the gas-phase ion-pair formation e⁻ + Ru(CO)4(PMe3) → Ru(CO)3(PMe3)⁻ + CO⁺ + e⁻ was studied in r2SCAN-D4//ωB97X-D3(BJ) (remark: not checked against measurements), where its thermodynamic threshold (T = 0 K) equals 14.09 eV.
The reaction N-H* + Hf(NMe2)4 → N-Hf(NMe2)3* + HNMe2 (Hf(NMe2)4 = tetrakis(dimethylamido)hafnium) at a full inhibitor layer of (dimethylamino)trimethylsilane (bound by SiMe3(NMe2) + H* → SiC3H9* + C2H7N; 2.0 per nm²) on β-Si3N4(0001) surface terminated with 6.0 OH nm⁻² and 6.0 NH nm⁻² (1.50 nm² cell) was studied in rev-vdW-DF2//r2SCAN+rVV10 (remark: not checked against measurements; from a constrained structure, not a true saddle; the slab has a lower form), where its TS energy relative to separated reactants equals 5.61 eV, its activation barrier relative to the adsorbed state equals 6.07 eV and its inhibitor-induced shift in transition-state energy (inhibited minus uninhibited surface, each at its best site) equals 5.76 eV.
Within HSE06-D3(BJ)//r2SCAN+rVV10, the reaction Cu(py)* + 2 Cl* → Cu vacancy + CuCl2(py)(g) (py = pyridine) at a top Cu atom (originally bonded to 4 Cl) on CuCl2(001) slab (1.67 nm² cell) (remark: not checked against measurements; a lower magnetic state may exist; a state may be metastable; its electronic state is in doubt) is found to have a desorption energy of the volatile etch product of 2.42 eV.
interstitial O in amorphous In-Ga-Zn oxide (In:Ga:Zn = 1:1:4) (at a site where it rests at charge 0 as a peroxide ion, with O bonded to Zn at 2.02 Å, Zn at 2.06 Å, In at 2.62 Å, and O bonded to Zn at 2.03 Å, Zn at 2.05 Å, Zn at 2.10 Å) was studied in HSE06 hybrid DFT (remark: a learned potential made the glass; not checked against measurements, and a related check on crystals missed; a single hole may be bound too weakly; one site in one model), where its (0/-1) charge transition level below the CBM equals 0.49 eV, its (-1/-2) charge transition level below the CBM equals 0.92 eV, its (0/-1) charge transition level above the VBM equals 1.89 eV and its (-1/-2) charge transition level above the VBM equals 1.46 eV.
An O atom (bonded to 2 Ga and 1 Zn at 1.87 to 2.00 Å) in amorphous InGaZnO4 cooled from the melt at 270 K/ps (defect-free, quenched sample 3) was studied in r2SCAN with semicore states (remark: such values missed their lab check; a learned potential made the glass), where its oxygen-17 quadrupolar coupling C_Q equals 5.59 MHz.
thermal ALD of NiSi on Ni/Si-terminated NiSi(111) from Ni(iPr-amd)2, then SiH4 (doses: 10 Pa for 2 s then 100 Pa for 10 s, with 5 s purges, iPr-amd: N,N'-diisopropylacetamidinate) was studied in a mean-field microkinetic model on r2SCAN+rVV10//rev-vdW-DF2 (worse than guessing on published processes) (remark: this model missed its lab check; growth from the precursor alone may be false; the precursor already loosens a ligand as it lands; the model has no sink for the precursor's carbon, so any that stays limits growth; no growth of NiSi, with solid SiC favoured; that may be false, as this functional puts deposition too far uphill; not yet steady), where its net Ni gain per ALD cycle at a substrate temperature of 100 °C equals 0.00 atoms/nm² and its net Si gain per ALD cycle at a substrate temperature of 100 °C equals 0.00 atoms/nm².
The reaction acetone → C3H5O* + H* (as an enolate) on amorphous Al2O3 with 7.2 OH per 100 Å² of surface (1.11 nm² cell, gas at 10 Pa) was studied in transition-state theory on r2SCAN+rVV10 (remark: this method missed its lab check on sticking probabilities; a lower path may exist; includes a surface proton's move; one patch of a glass that a learned potential made; other bonds change too; the product can fall back, so it assumes a further step that takes 1 s; the slab has a lower form; with estimated vibrations), where its log10 of net reaction events per site per second at 150 °C, disregarding competing reactions equals -8.7, its log10 of net reaction events per site per second at 250 °C, disregarding competing reactions equals -9.9, its log10 of net reaction events per site per second at 350 °C, disregarding competing reactions equals -10.8 and its log10 of net reaction events per site per second at 450 °C, disregarding competing reactions equals -11.4.
Within rev-vdW-DF2//r2SCAN+rVV10, the reaction MoCl5 → MoCl4* + Cl* at a full inhibitor layer of butanethiol (bound by BuSH + OH* → C4H9S* + H2O; 4.1 per nm²), less one molecule per cell, on amorphous MoO3 with 4.1 OH per nm² (a model of molybdenum's native oxide) (1.46 nm² cell) (remark: not checked against measurements; a product has no bond to the surface, and might desorb; a surface atom is drawn up, over an unknown barrier; may be too low, as electrons probably enter the slab's coarsely sampled conduction band; one patch of a glass that a learned potential made) is found to have a reaction energy with the products still adsorbed, referenced to the separated reactants of -1.52 eV.
the reaction Mo(Cp)* + O* → Mo* + cyclo[CH(O)CHCHCHCH]* on Mo(111) was studied in optB88-vdW//rev-vdW-DF2 (remark: the same calculation in rev-vdW-DF2 missed its lab check; a lower path, on which other bonds change too, may exist; only an estimate, as no saddle converged), where its energy barrier measured from the isolated adsorbed reactants equals 3.33 eV.
S-for-N substitution at the (11-20) 180° domain wall of wurtzite-structure AlN (the armchair inversion boundary, charge +1, one defect per 107 Å² of wall, wall moving held flat) was studied in LDA on r2SCAN+rVV10 geometries (remark: not checked against measurements), where its activation energy for motion of an equal area of pristine domain wall equals 1.946 eV.
an O vacancy with added F near the interface of amorphous HfO2 on monolayer WSe2 (2.0 Å into the amorphous HfO2 from interface 1) was studied in r2SCAN+rVV10 (remark: one site in one model; the defect moves or rebonds away from this site; includes a wider rearrangement of the stack; a lower structure may be missing; not checked against measurements), where its passivation reaction energy (negative if exothermic) exchanging atoms with F2 molecules (Fermi level at mid-gap of monolayer WSe2) equals -5.63 eV and its passivation reaction energy (negative if exothermic) from HF, releasing 1/2 H2 (Fermi level at mid-gap of monolayer WSe2) equals -2.82 eV.
Within LAK on r2SCAN geometries, an O atom (bonded to 2 In and 2 Zn; 2.67 Å from the defect) at interstitial H (charge -1; as H on metal; nearest metals Zn at 1.6 Å, Zn at 1.9 Å, In at 2.7 Å, Zn at 2.9 Å and Zn at 2.9 Å) in In-Zn-O in the amorphous phase (In:Zn at. ratio 1:3) (remark: such values missed their lab check; a learned potential made the glass; usually not the lowest form at this charge; includes a lasting rearrangement of the glass) is found to have an oxygen-17 quadrupolar coupling C_Q of -1.97 MHz.
the palladium–osmium neutral-atom pair in isolation (lowest electronic state found, head-on collision, by centre-of-mass energy) was studied in scalar-relativistic MP2 (remark: not checked against measurements; lacks spin-orbit coupling, which matters here; less sure, as one determinant describes the pair poorly), where its closest-approach distance at 1 eV equals 1.902 Å, its closest-approach distance at 3 eV equals 1.816 Å and its closest-approach distance at 10 eV equals 1.632 Å.
Within r2SCAN+rVV10, a free-standing (100) film of 8 cation layers cut from tetragonal (P42/nmc) Hf0.5Zr0.5O2 (indexed on a 3.6 × 3.6 × 5.2 Å cell, Hf and Zr in alternate planes, with 2 H2O taken up on each face per 37 Å² cell) (remark: not checked against measurements) is found to have a mean cation–H2O bond distance for 1-fold coordinated H2O at the surface of 2.31 Å and an average Bader charge of surface H2O bonded to 1 cation of 0.01 e.
Ca-doped wurtzite GaN with 6.25% cation substitution and compensating N vacancies on 2.08% of N sites (stress-free, one quasi-random Ga45Ca3N47 cell, single domain) was studied in r2SCAN meta-GGA (remark: not checked against measurements), where its elastic constant C11 equals 306 GPa, its elastic constant C12 equals 117 GPa, its elastic constant C13 equals 92 GPa, its elastic constant C33 equals 329 GPa and its elastic constant C44 equals 83 GPa.
(In, P) co-doped anatase TiO2 (1 In_Ti + 1 P_Ti in 8 f.u.) (lowest arrangement found, stress-free, space group Cm, the ideal anatase cell's axes a ≤ b) was studied in r2SCAN+rVV10 (remark: not checked against measurements), where its lattice parameter a equals 3.640 Å, its b equals 3.772 Å, its c-axis lattice constant equals 9.992 Å and its volume per formula unit equals 34.30 Å^3.
Within LAK, Al2Pd5Y (space group I4/mmm, no. 139) (r2SCAN structure) is found to have an a-axis ρ₀λ figure of merit in the constant-mean-free-path approximation of 17.0 ×10⁻¹⁶ Ω m², a ρλ along the c axis at constant λ of 37.0 ×10⁻¹⁶ Ω m² and a product of bulk resistivity and electron mean free path ρ0λ (constant λ, conductivity averaged over directions) of 20.7 ×10⁻¹⁶ Ω m².
The reaction Si-O + H2O → Si-OH + H-O of one molecule with one Si-O bond in amorphous ZrSiO4 network (mean over 3 typical bonds) was studied in PBE0-D3(BJ) on r2SCAN+rVV10 geometries (remark: barely checked against measurements; a learned potential made the glass; probably about 0.2 eV too low, to judge by coupled cluster on molecules; the search is unsure in glasses with a metal; at some sites the attacked bond doesn't fully break; includes the molecule's move from another atom, where it may react more easily; at some sites a higher saddle may lie on the way; at some sites the H passes by way of another atom), where its ΔE‡ relative to the molecule's lowest minimum beside the bond equals 2.25 eV.
the product complex of the gas-phase silylation Rh(CH2CHCHCH2)Cp + SiH4 → Rh(CH2CHCHCH2)(SiH3) + CpH (singlet) was studied in ωB97M-V//ωB97X-D3(BJ) (remark: not checked against measurements), where its enthalpy minus the summed enthalpies of the isolated reactants, all at 298 K equals 4.1 kJ/mol.
Within r2SCAN+rVV10//rev-vdW-DF2, *C2H4 → *CH2CH + *H over Cu(111) (remark: the same calculation in rev-vdW-DF2 missed its lab check) is found to have an activation energy from the adsorbed reactant of 1.32 eV and a transition-state energy relative to the gas-phase reactant of 0.66 eV.
the Si-N cleavage reaction in silicon nitride wet etching by aqueous OH⁻ (model cluster Si(NH2)2F-NH2) (3 further explicit waters, etchant at 1 mol/L, associative path) was studied in LC-ωPBE-D3(BJ)/SMD//B3LYP-D4 (remark: this method missed its lab check; in ωB97M-V/SMD it lies below a neighboring minimum, so is no barrier from that side), where its ΔG(TS3, H transfer) vs. separated reactants at 25 °C equals -5.0 kJ/mol and its fourth transition-state free energy with respect to infinitely separated reactants (silicon–nitrogen bond cleavage, 25 °C) equals -1.3 kJ/mol.
A Ga atom (bonded to 4 O; 3.67 Å from the defect) at an O vacancy (charge 0; the missing O was bonded to 2 In and 2 Zn; nearest metals In at 1.6 Å, Zn at 1.8 Å, Zn at 2.1 Å, In at 2.3 Å and Ga at 3.7 Å) in In-Ga-Zn oxide (amorphous, 5:1:6 metal atomic ratio) was studied in LAK on r2SCAN geometries (remark: such values missed their lab check; a learned potential made the glass), where its ⁷¹Ga quadrupolar coupling constant C_Q equals 32.3 MHz.
a shorted capacitor of wurtzite AlN (0001) between Pt(110) electrodes (8 cation planes thick, fcc Pt strained to fit the film, abrupt single-domain model, at the interface that the polarization points toward) was studied in r2SCAN+rVV10 (remark: not checked against measurements; an electrode reconstructed), where its Al(film)–Pt(electrode) contacts per unit interface area equals 12.0 per nm², its shortest contact distance between film Al and electrode Pt atoms equals 2.45 Å and its mean contact distance d(Al_film–Pt_electrode) equals 2.47 Å.
the gas-phase dissociation HfEtCl3 → HfCl3 + C2H5 was studied in B2GP-PLYP-D3(BJ)//ωB97X-D3(BJ) (remark: not checked against measurements), where its dissociation energy at 0 K equals 3.19 eV.
wz-GaN with a cation-site La concentration of 8.33% ((0001) film at +1% biaxial strain, one quasi-random Ga44La4N48 cell, single domain) was studied in r2SCAN+rVV10 (remark: not checked against measurements), where its elastic constant C11 equals 291 GPa, its elastic constant C12 equals 119 GPa, its elastic constant C13 equals 99 GPa, its elastic constant C33 equals 324 GPa and its elastic constant C44 equals 82 GPa.
An inhibitor layer of trimethoxy(propyl)silane (bound by Si(nPr)(OMe)3 → SiC6H15O3* + ½ H2) on bare ruthenium(0001) (1.57 nm² cell) was studied in rev-vdW-DF2//r2SCAN+rVV10 (remark: r2SCAN+rVV10 missed its lab check on layers' densities and losses), where its reaction energy per newly adsorbed molecule as the surface density rises from 0 to 0.6 molecules/nm² equals -1.34 eV, its reaction energy per newly adsorbed molecule as the surface density rises from 0.6 to 1.3 molecules/nm² equals -1.05 eV, its reaction energy per newly adsorbed molecule as the surface density rises from 1.3 to 1.9 molecules/nm² equals -0.76 eV and its reaction energy per newly adsorbed molecule as the surface density rises from 1.9 to 2.5 molecules/nm² equals 1.05 eV.
Within r2SCAN with HSE06 band edges, Co substituting for Al (Co_Al) in Al7ScN8 (space group Cm, no. 8) (an ordered alloy, on the 2a site with 4 N neighbours at a mean 1.91 Å) (remark: this method missed its lab check on levels) is found to have a zero-phonon line (ZPL) for electron capture at q = 0 of 2.85 eV, a dFC (electron capture, initial charge state 0) of 0.56 eV, an average phonon energy for electron capture in charge state 0 of 83 meV, a lower bound on the Huang–Rhys factor S for electron capture in charge state 0 of 6.7, a classical barrier for electron capture by multiphonon emission at a center of charge 0 of 2.36 eV and a FWHM at room temperature of the luminescence from electron capture by a centre of charge 0 of 0.53 eV.
A Cl atom (bonded to 3 Rh of the surface) of reacted AlCl3 (split into AlCl2 (on Rh) and Cl (on Rh)) on clean (111) surface of rhodium (coverage 1.01 per nm²) was studied in r2SCAN ΔSCF on r2SCAN+rVV10 geometries (remark: not checked against measurements; other products may be lower), where its chemical shift of the chlorine 2p3/2 binding energy relative to chlorine bonded to aluminum in AlCl3 vapour, corrected by adding the work function of the adsorbate-free surface equals -2.56 eV, its Cl 2p3/2 initial-state shift vs. Al-bound Cl in AlCl3(g), adsorbate-free surface work function added equals 1.20 eV and its core-hole screening part of the Cl 2p3/2 CLS relative to Cl bonded to Al in an isolated AlCl3 molecule, with the pre-adsorption surface work function added to the binding energy equals -3.76 eV.
Within rev-vdW-DF2, an ordered monolayer of the silanetriol C12H12O3Si (O-H* + R-Si(OH)3 → O-Si(OH)2R* + H2O, R = biphenyl-4-yl) on α-quartz SiO2(0001) with 9.7 geminal silanols per nm² (3.25 molecules per nm², 2 per cell) (remark: not checked against measurements; the silanes aren't cross-linked) is found to have a ΔE_rxn per molecule (vs uncoated surface + gas, negative if favourable) of -1.03 eV and an energy change per unit area on reaction of the gas with the uncoated surface (negative if energy is released) of -3.3 eV/nm².
Within PBE0-D3(BJ)//ωB97X-D3(BJ), the gas-phase dissociative electron attachment e⁻ + GeEtCl3 → GeCl3 + C2H5⁻ (remark: not checked against measurements) is found to have a thermodynamic threshold (T = 0 K) of 3.51 eV.
the electron-induced dipolar dissociation of gaseous HfCl(NH2) into HfCl⁺ and NH2⁻ was studied in PBE0-D3(BJ)//ωB97X-D3(BJ) (remark: not checked against measurements; the spin-orbit correction may lower a closed shell slightly too much), where its thermodynamic threshold (T = 0 K) equals 10.90 eV.
Within HSE06 hybrid DFT, an interstitial W atom (W_i) in rhombohedral MoS2 (remark: a lower state may be missing; this method missed its lab check on levels) is found to have a zero-phonon line (ZPL) for electron capture at q = +2 of 0.73 eV, a dFC (electron capture, initial charge state +2) of 0.06 eV, a luminescence band maximum for radiative capture of an electron by the defect with charge +2 of 0.67 eV and a FWHM at room temperature of the luminescence from electron capture by a centre of charge +2 of 0.13 eV.